{"formula": "K2(N3)I", "sg": "P4/mbm", "xc": "r2SCAN", "enthalpy of formation [eV per atom]": -0.7}